TaC [Fm-3m], free-standing 0.64 nm thick (111) film, 5 atomic layers, both faces Ta-terminated, 300 K, current along [1-21] | PBEsol + non-self-consistent spin-orbit coupling on rescaled r²SCAN geometries (remark: not checked against measurements) | ballistic conductance per unit width: 7.77 G₀/nm | G_ballistic/A: 0.939 ×10¹⁵ S/m² | ballistic G/A as a fraction of the bulk value: 0.844 | conductivity ratio σ/σ_bulk assuming equal, constant relaxation times: 0.368
Nb [#229], freestanding 1.17-nm-thick (110)-oriented thin film, slab of 5 atomic layers, ordered F adlayer (6.4 atoms/nm²) on the top surface, 300 K, transport along [001] | PBEsol on rescaled r²SCAN geometries (remark: not checked against measurements) | ballistic conductance per unit width: 21.3 G₀/nm | G_ballistic/A: 1.42 ×10¹⁵ S/m² | ballistic G/A as a fraction of the bulk value: 0.720 | conductivity ratio σ/σ_bulk assuming equal, constant relaxation times: 0.594 | ballistic conductance relative to the clean film along the same crystal direction: 0.850